Simulation summary

monoclinic HfO2 [P21/c], Mg on Hf's site next to Ta on Hf's site, charge 0, spin 1/2, about C1 symmetry by HSE06 (remark: this charge is never the stable one) → net spin magnetization summed over all Hf sites -0.03 electrons, net spin magnetization summed over all Mg sites 0.00 electrons, net spin magnetization summed over all O sites 1.03 electrons, net spin magnetization summed over all Ta sites 0.00 electrons
elementary step CCHN* → CHC* + N* at the Co/Si-terminated (110) surface of CoSi2 by rev-vdW-DF2 (remark: this method missed its lab check) → reaction barrier measured from the adsorbed reactant 1.08 eV
Ge(111) with one F bonded to every outermost Ge atom, etch step (*Ge)3GeF + NH3(g) → (*Ge)3Ge(NH2) + HF(g) (NH3 replacing F), 1.25 nm^2 surface supercell by ωB97M-V//r²SCAN+rVV10 (remark: r2SCAN+rVV10 missed its lab check on barriers; the saddle may be that of another motion) → energy barrier referenced to an intermediate 0.57 eV, apparent activation barrier relative to the separated reactants -0.21 eV, energy barrier of the back reaction from an intermediate 0.19 eV, Ea,overall (largest rise from any state to a later one, incl. desorption) 0.95 eV
gaseous NbCl5(NH3), name: amminepentachloroniobium by binary-encounter-Bethe (BEB) theory on G0W0 levels//ωB97X-D3(BJ) (remark: not checked against measurements) → maximum total ionisation cross section by electron impact 25.3 Å², electron energy at the ionization cross section maximum 69 eV
gaseous SnHCl2, name: dichlorohydridotin by G0W0@ωB97X-D3(BJ)//ωB97X-D3(BJ) (remark: not checked against measurements) → IE of occupied level 13, numbered from the top with degenerate levels merged 25.2 eV
alpha-Al2O3 [R-3c], complex formed by oxygen-site carbon and aluminum-site gallium, charge +3, spin 1/2, about C1 symmetry, nucleus: Ga with 5 O at 1.91 to 2.05 Å and 1 C at 2.12 Å, part of the defect, 2.12 Å from the atom with the most spin by DD-PBE0 on HSE06 geometries (remark: the isotropic part lacks core polarization) → ⁶⁹Ga isotropic hyperfine coupling 91.6 MHz, axial hyperfine coupling constant b of ⁶⁹Ga (with A∥ = a + 2b) 19.2 MHz
magnesium-doped GaAlAs2 (P-4m2) with [Mg_Ga] = 1.4×10²¹ cm⁻³ (12.5% of that sublattice), ordered alloy supercell, periodic charge-neutral doping, pristine r2SCAN lattice constants, SOC not included by HSE06 on r²SCAN geometries (remark: not checked against measurements) → rigid-band Fermi energy measured downward from the valence band edge of the dopant-free host at matched hole density 0.292 eV, rigid-band DOS at EF of the host at the same p-type carrier concentration 7.4e+21 per eV per cm³
the reaction CH4* → CH3* + H* on Al/Co-terminated CoAl(110) precovered with 7.7 CH3 per nm², 0.91 nm² cell by harmonic transition-state theory on rev-vdW-DF2 (remark: this method missed its lab check on clean surfaces' barriers; the program warned about an electronic state; the barrier may be too high, as the path starts above the reactants' lowest state) → log10 kb (s⁻¹ per site, unit coverages) at 300 °C 8.6
subsurface interstitial N under the Si-terminated hexagonal MoSi2(10-11) surface, the most weakly bound atom of an adsorbed layer of 9.8 N atoms/nm² (7 per cell), with the others left on the surface, most stable site up to 2.15 Å deep by r²SCAN+rVV10 on rescaled rev-vdW-DF2 geometries (remark: the same calculation in rev-vdW-DF2 missed its lab check on pure metals; the layer reconstructs the surface, and other reconstructions may be lower; a whole plane shifted sideways, so it may depend on the slab's size) → energy relative to the adsorbed state N* -0.09 eV
A-La2O3, lanthanum-site zinc, charge 0, spin 1/2, about Cs symmetry, nucleus: La with 7 O at 2.31 to 2.70 Å, 2.7 Å from the atom with the most spin by DD-PBE0 on HSE06 geometries (remark: a lower, rearranged state exists) → net unpaired spin inside the atomic Voronoi polyhedron 0.011 electrons
RhF6 + SiH3N(CH3)2 → Rh(N(CH3)2)F5 + SiH3F (ligand exchange, gas phase) by transition-state theory with Eckart tunneling on r²SCAN-D4//ωB97X-D3(BJ) (remark: not checked against measurements; in ωB97M-V at 300 °C it's limited by collisions, so only an upper bound; needs a change of spin, so may be far slower; overstated, as the saddle lies below the reactants; a path in another spin may be far faster) → log10 of the second-order rate constant (cm^3 molecule^-1 s^-1) for the S = 3/2 pathway at 100 °C in the infinite-pressure limit -9.5, log10 of the second-order rate constant (cm^3 molecule^-1 s^-1) for the S = 3/2 pathway at 200 °C in the infinite-pressure limit -9.5, log10 of the second-order rate constant (cm^3 molecule^-1 s^-1) for the S = 3/2 pathway at 300 °C in the infinite-pressure limit -9.4, log10 of the second-order rate constant (cm^3 molecule^-1 s^-1) for the S = 3/2 pathway at 400 °C in the infinite-pressure limit -9.4
SiO2/Si0.75Ge0.25(001) strained to Si, Si atom (bonded to 3 O at 1.62 to 1.64 Å and 1 Si at 2.46 Å; 1.4 Å from the defect's centre; 3.1 Å into the amorphous SiO2 from the interface) at an O vacancy (charge 0; 1.8 Å into the amorphous SiO2 from the interface) in a stack by PBEsol ΔSCF on HSE06 geometries (remark: atoms' shifts narrowly missed their lab check; one small model of the interface; the alloy is an ordered stand-in; the frozen core made Si's shifts 12% too large in test molecules) → ΔEB(Si 2p) relative to the same atom in the defect-free system -0.91 eV, Si 2p core-level shift in the initial-state approximation, with respect to the same atom in the absence of the defect -0.09 eV, screening part of the defect-induced Si 2p core-level shift (same atom, with vs. without the defect) -0.82 eV
W at the Σ19 (331)[1-10] symmetric tilt grain boundary in fcc Cu, substituting for Cu, 0.9 solute atoms per nm² by PBEsol + Landauer transport (remark: the same calculation in r2SCAN missed its lab check on pure metals' clean boundaries; may not be converged) → added area-specific resistance vs. the undoped boundary 0.28 fΩ m², area-normalized resistance 0.531 fΩ m², mean electron reflectivity 38.1 %, G/A (Landauer) 0.7165 ×10¹⁵ S/m²
single Ni atom adsorbed on the Au(111) surface at a biaxial tensile strain of 3% by PBEsol (remark: the same calculation in r2SCAN+rVV10 missed its lab check on metal adatoms; functionals disagree on its spin) → ΔE_ads from the free atom (negative = exothermic) -3.704 eV
clean Mo(110), C atom (in C2H6N; bonded to 3 H and N; one of 2 alike) of reacted Ta(NMe2)5 (split into C8H24N4Ta (on Mo) and C2H6N (on Mo)), adsorbate coverage of 0.89 per nm² by PBEsol ΔSCF on r²SCAN+rVV10 geometries (remark: not checked against measurements; other products may be lower) → C 1s BE shift (adsorbate-free surface WF added, ref. C bonded to 3 H and N in PDMAT gas) -0.57 eV
product complex (PC) of the gas-phase silylation reaction Nb(N(CH3)2)5 + Si2H6 → Nb(N(CH3)2)4(SiH3) + SiH3N(CH3)2, singlet spin state by ωB97M-V//ωB97X-D3(BJ) (remark: not checked against measurements) → enthalpy at 298 K with respect to the infinitely separated reactants -17.7 kJ/mol
C2H4 adsorbed on F-terminated Si(100)-(2×1) with one F per dimer atom, associative (non-dissociative) adsorption at 0.85 nm⁻² by r²SCAN+rVV10 (remark: at best metastable, as a reacted form is lower in r2SCAN+rVV10) → nearest nonbonded approach of adsorbate C to surface F 2.92 Å, largest C-C bond length change, adsorbed minus free molecule 0.001 Å, largest change in carbon-hydrogen bond length on adsorption -0.001 Å
amorphous In-Ga oxide (In:Ga = 1:1), Ga atom (neighbours O at 1.88, 1.91, 1.98 and 1.99 Å; H at 1.69 Å; nearest metal Ga at 2.89 Å; 1.69 Å from the defect) at an O vacancy with one H 4.3 Å away (charge -1; as H on metal; the missing O was bonded to 1 In and 2 Ga; the metals nearest to the vacant site are Ga at 1.6 Å, Ga at 1.7 Å, In at 1.8 Å, Ga at 2.7 Å and Ga at 4.2 Å) by r²SCAN (remark: not checked against measurements; a learned potential made the glass; metals trap two of the electrons, and in HSE06 such forms are almost never as stable as charge +1; without the cell's charged background, about 0.2 eV higher per unit of positive charge; with the core hole its sign may differ) → initial-state Ga 1s core-level binding energy shift relative to the Ga average in the defect-free film 0.15 eV, initial-state gallium 1s core-electron binding energy minus that of the same atom without the defect 0.23 eV
wurtzite GaN [P63mc], interstitial H next to interstitial N, net spin 1 μB at charge +1 and 0 μB at charge 0 by r²SCAN (remark: such energies were too low in their lab check) → vertical luminescence energy for conduction-band electron capture, initial defect charge +1 0.38 eV, vertical absorption energy for exciting an electron from the defect at charge 0 to the conduction band 2.05 eV, vertical photoluminescence energy for hole capture at charge 0 0.32 eV, optical ionization energy (vertical) for hole detrapping from charge +1 1.98 eV
4H-SiC, complex formed by carbon-site fluorine and silicon-site vanadium, 4H polytype, charge -1, spin 3/2, on the hexagonal site of Si and the quasi-cubic site of C, about Cs symmetry, nucleus: V with 1 F at 1.97 Å and 3 C at 2.04 to 2.13 Å, part of the defect and with the most spin by HSE06 (remark: transition-metal guests' couplings missed their lab check; the orbital term is left out, and may be large) → isotropic ⁵¹V hyperfine coupling constant -43.7 MHz, ⁵¹V anisotropic hyperfine coupling constant b (A∥ = A_iso + 2b) 35.5 MHz
reaction Al(N(CH3)2)3* → Al(N(CH3)2)2* + N(CH3)2* on Al-terminated θ-CuAl2(001) precovered with 2.2 acac per nm², 1.83 nm² cell, acac: acetylacetonate by harmonic transition-state theory on r²SCAN+rVV10//rev-vdW-DF2 (remark: the same calculation in rev-vdW-DF2 missed its lab check on clean surfaces' barriers; the surface itself rearranges; the layer rearranges into a higher form than its reference, and a lower one may exist; the layer has a lower arrangement that the search missed; may be too fast, as any rise to the separated fragments isn't counted) → decadic logarithm of the forward rate coefficient in s⁻¹ at 200 °C -3.6, decadic logarithm of the forward rate coefficient in s⁻¹ at 300 °C -0.7, decadic logarithm of the forward rate coefficient in s⁻¹ at 400 °C 1.4
non-crystalline In–Ga–Zn oxide with [In]:[Ga]:[Zn] = 1:1:4, Zn atom (bonded to 4 O; 2.00 Å from the defect) at an O vacancy (charge +2; the missing O was bonded to 1 In and 3 Zn; nearest metals Zn at 1.8 Å, Zn at 2.0 Å, Zn at 2.2 Å, In at 2.4 Å and Ga at 3.5 Å) by LAK on r²SCAN geometries (remark: such values missed their lab check; a learned potential made the glass) → zinc-67 quadrupolar coupling C_Q -26.3 MHz
orthorhombic (Pca2_1) HfO2(001) ferroelectric capacitor with Ti-terminated TiN(111) electrodes at zero bias, 8 cation planes thick, rock-salt TiN strained to fit the film, abrupt single-domain model, polarization counted from cubic fluorite, with 1/2 F added for each outermost cation at its top interface, polarized toward the top interface by HSE06 band edges on the r²SCAN+rVV10 line-up (remark: this method missed its lab check) → n-type Schottky barrier with polarisation pointing away from the interface 1.50 eV, electron barrier height for polarization directed toward the interface 1.20 eV, hole barrier Φh at the interface with negative bound polarization charge 4.63 eV, p-type Schottky barrier with polarisation pointing towards the interface 4.93 eV
amorphous phase of InGaZnO4 (270 K/ps quench), O atom (neighbours Ga at 1.84 Å (which has 4 O), In at 2.09 Å (4 O), In at 2.17 Å (5 O); 3.3 Å from the defect) at an O vacancy holding one H (charge 0; as H on metal; the missing O was bonded to 2 In, 1 Ga and 1 Zn; nearest metals In at 2.1 Å, Zn at 2.2 Å, In at 2.3 Å, Ga at 3.2 Å and Ga at 3.4 Å) by LAK on r²SCAN geometries (remark: a learned potential made the glass; it may ionize in a larger cell; this form is never the stable one in HSE06) → s-projected atomic spin population (PAW sphere) 0.012 electrons, p contribution to the atom's net spin in its projector augmented-wave (PAW) sphere 0.076 electrons
amorphous In-Ga-Zn oxide (In:Ga:Zn = 2:1:3), O atom (bonded to 2 In and 1 Ga; 2.72 Å from the defect) at interstitial H (charge -1; as a hydroxyl; nearest metals In at 2.3 Å, In at 2.5 Å, Zn at 2.5 Å, Zn at 2.6 Å and Zn at 2.7 Å) by HSE06 on r²SCAN geometries (remark: such values missed their lab check; a learned potential made the glass; metals trap two of the electrons, and in HSE06 such forms are almost never as stable as charge +1) → C_Q (e²qQ/h) of ¹⁷O 4.56 MHz
OH/NH-terminated β-Si3N4(0001) (6.0 OH nm⁻², 6.0 NH nm⁻²), band of the torsion of CH3 bonded to N (mixed with the skeletal bend at Hf bonded to three N and O; 3 modes per cell) at the reacting site after the step O-H* + Hf(NMe2)4 → O-Hf(NMe2)3* + HNMe2, supercell cross-section 1.5 nm² by r²SCAN+rVV10 (remark: such values missed their lab check in r2SCAN+rVV10; the product may have lower forms; less sure, as it couples to atoms that were held) → intensity-weighted ⟨ν̃_harm⟩ 321 cm-1
a shorted capacitor of polar (Pca21) Hf0.5Zr0.5O2 (001) between Au(111) electrodes, 8 cation planes thick, ordered alloy, fcc Au strained to fit the film, abrupt single-domain model, polarization counted from cubic fluorite, polarized from bottom to top, with one O moved from the film's outermost layer into the electrode at the top interface, one per 79 Å², neutral cell by PBEsol on r²SCAN+rVV10 geometries (remark: the same calculation in r2SCAN+rVV10 missed its lab check; an electrode reconstructed; the defect may be spread over several sites) → ΔE for O transfer (film → electrode) 3.59 eV
near-interface oxygen vacancy in a-ZrO2/a-SiO2, z = 0.6 Å into a-ZrO2 (z = 0 at interface 2), bonding neighbors: 1 Si, 2 Zr, EF = 0 at the a-ZrO2 VBM, O2 molecules as chemical potential reference by r²SCAN (remark: one site in one model; a nearby site is lower; a lower state of another sort isn't counted; not checked against measurements) → formation energy for a defect charge of +1 4.47 eV
post-reaction complex for the gas-phase silyl transfer RhCl3 + SiH2Cl2 → Rh(SiHCl2)Cl2 + HCl, singlet spin state by ωB97X-D3(BJ) → H-Cl internuclear distance for the bond formed in going from reactants to products 1.30 Å, MBO(H–Cl) for the bond formed during the reaction 0.90
monoclinic ZrO2, zirconium-site cobalt, charge +1, spin 2, about C1 symmetry, nucleus: O with 1 Co at 2.02 Å and 3 Zr at 2.17 to 2.51 Å, 2.02 Å from the atom with the most spin by r²SCAN on HSE06 geometries (remark: a lower, rearranged state exists; the ground state is unsure) → CQ(¹⁷O) -4.45 MHz, net unpaired spin inside the atomic Voronoi polyhedron 0.007 electrons
cassiterite (SnO2), tin-site indium, charge +1, spin 1, about C2v symmetry, nucleus: Sn with 6 O at 2.01 to 2.18 Å, 2.18 Å from the atom with the most spin, mean of 2 alike by HSE06 (remark: the isotropic part lacks core polarization) → smallest-magnitude ¹¹⁹Sn A-tensor principal component 50.1 MHz, intermediate-magnitude principal component of the tin-119 hyperfine interaction 53.5 MHz, largest-magnitude principal value of the ¹¹⁹Sn hyperfine tensor 60.2 MHz
regular Si-Si bond site near the interface in model 2 of the SiO2/Si(001) stack, 1.9 Å into the Si from interface 1, total charge 0, reaction: Si-Si + NH3 → Si-NH2 + H-Si by RPBE (remark: one path at one site in one model; an end point may not be fully relaxed; more than one step, with one saddle converged; the path dips below its start; not checked against measurements) → energy barrier from the initial state to the transition state 1.94 eV